Simulation summary

With r2SCAN ΔSCF on r2SCAN+rVV10 geometries, we obtain for an O atom (in C2H6InO; bonded to H and In, and to Zn of the surface) of the adsorbed product of the step O-InEt2* + H2O → O-InEt(OH)* + C2H6 (earlier: InEt3 binds at O-H and loses Et as C2H6) on hydroxyl-covered wurtzite-type ZnO(0001) bearing 5.6 bridge-bonded OH groups per square nanometer (surface coverage 0.92 nm⁻²) (remark: its lab check passed, but had no case like this; the slab has an unscreened polarization field; the product may have lower forms) a core-hole screening contribution to the O 1s BE shift relative to the substrate signal of 1.01 eV.